Calculated properties

With PBE0-D3(BJ)/SMD//B3LYP-D4, we obtain for the aqueous cleavage of the Ga-O bond of Ga(OH)2(H2O)-OZn(OH)(H2O)2 (a cluster model of an oxide of In, Ga, Zn or Sn, such as IGZO or ITO) by oxalic acid (3 additional explicit water molecules, 1 M etchant, pathway in which the metal first binds the incoming group) (remark: this method missed its lab check; no saddle was found, so a constrained structure stands in for it; in ωB97M-V/SMD it lies below a neighboring minimum, so is no barrier from that side; includes the metal's uptake of water; the metal may hold too few waters; forms with a further bridge, which can be much lower, were left out) a G_rel(TS2) at 25 °C (Ga–O bond making, isolated reactants = 0) of -55.0 kJ mol⁻¹. Calculations on the gas-phase dissociation Y(NH2)(NMe2)2 → Y(NMe2)2 + NH2 with B2GP-PLYP-D3(BJ)//ωB97X-D3(BJ) (remark: not checked against measurements) yield a D_0 of 4.11 eV. Calculations on Zn2SnO4 (P4122) with Sb at 1.5×10²¹ cm⁻³ on 6.25% of Zn sites (periodic supercell, dopant charge state q = 0, site next to 4 O, undoped r2SCAN cell parameters, site point group 2, SOC not included) with LAK on r2SCAN geometries (remark: not checked against measurements) yield a Fermi level position above the CBM (pristine host, same electron density, compensating jellium) of 1.366 eV. With CCSD(T)//ωB97X-D3(BJ), we obtain for the gas-phase dissociation VCl3(OEt) → VCl3 + OEt (remark: not checked against measurements; some of this molecule's thresholds have a large triples correction; a structure keeps a stray imaginary mode) a D_0 of 3.62 eV. Calculations on a nearest-neighbor Sc_Al–Vac_N pair in wurtzite AlN (space group P6_3mc) (ground-state configuration in each charge state) with r2SCAN meta-GGA (remark: not checked against measurements) yield a (−/0) CTL above the VBM of 3.61 eV, a shift per unit pressure of the (0/-1) defect level measured from the valence band edge, ET − EV of 8 meV/GPa and a pressure coefficient of the depth of the (0/-1) charge transition level below the conduction band edge of 34 meV/GPa. Calculations on an O vacancy with added 2 H near the interface of Al2O3 on GaN(0001) (2.7 Å into the amorphous Al2O3 from interface 1, the Ga face, (0001), of GaN against Al2O3) with HSE06 hybrid DFT (remark: one site in one model; includes a wider rearrangement of the stack; a lower structure may be missing; not checked against measurements) yield a binding energy against dissociation into 2 free H atoms (positive = bound), with charge +2 conserved of 3.25 eV, a binding energy relative to 2 free H atoms (positive if bound), Fermi level at mid-gap of GaN of 3.25 eV and a binding energy w.r.t. 2 gas-phase H atoms (positive when bound), Fermi level at the conduction band edge of GaN of 5.03 eV. With optB88-vdW//rev-vdW-DF2, we obtain for the dissociation of adsorbed SiH3 into adsorbed SiH2 and adsorbed H on the Si-terminated (011) surface of IrSi (b < a < c setting) precovered with 15.3 Si per nm² (1.57 nm² of surface per periodic cell) (remark: not checked against measurements; the surface itself rearranges; the layer is metastable) a ΔrE for separately adsorbed species of -0.79 eV. With PBEsol on rescaled r2SCAN geometries, we obtain for an additional H atom in a-W36Si14N50 (averaged over structural models, ZPE neglected) (remark: not checked against measurements; a site's energy may be too low, if the glass itself settled; for H in metallic glasses such barriers are mostly above the measured ones; a learned potential made the glass) an activation energy for diffusion of 1.62 eV. With PBEsol ΔSCF on r2SCAN+rVV10 geometries, we obtain for a surface Co atom (bonded to 7 Si, and to Al of the adsorbate; 0.6 Å below the adsorbate-free surface's top heavy atom) beside intact adsorbed AlMeCl2 on bare CoSi2(111), ending in a Si-Co-Si trilayer (coverage 0.91 per nm²) (remark: its lab check passed, but had no case like this; its calibration, in a metal, may not carry over; at best metastable, as a reacted form is lower) an EB(Co 2p3/2) (EF = 0, calibrated to one experimental line) of 778.72 eV. Calculations on a nearest-neighbor C_O–Si_Hf pair in HfZrO4 (space group Pc) (polar orthorhombic phase, Hf and Zr in alternate (001) planes, charge -1, spin 1/2, on the O site with 2 Hf and 2 Zr at a mean 2.19 Å, about C1 symmetry, nucleus: O with 2 Zr at 2.03 to 2.12 Å and 1 Hf at 2.04 Å, 2.48 Å from the atom with the most spin) with r2SCAN on HSE06 geometries (remark: this charge is never the stable one; in a test radical the isotropic part was over 25% off the all-electron value) yield a ¹⁷O Fermi contact term of -44.6 MHz and a ¹⁷O dipolar hyperfine coupling T (A∥ = a_iso + 2T) of -9.79 MHz. With harmonic transition-state theory on rev-vdW-DF2, we obtain for the dissociation of adsorbed SiHCl3 into adsorbed SiHCl2 and Cl on Co/Si-terminated CoSi(100) with 20.5 preadsorbed Co atoms per nm² (1.17 nm² of surface per periodic cell) (remark: this method missed its lab check on clean surfaces' barriers; an adsorbed state may be short-lived; further bonds break past the saddle) a log10 of the reverse rate constant in s⁻¹ at 300 °C, per site at unit coverages of -10.3. With LDA on PBEsol geometries, we obtain for Nb randomly substituted for Ir in Ir (space group Fm-3m) (concentration of 2.9 per 100 host sites) a density of states at the Fermi level of 0.87 states/(eV atom).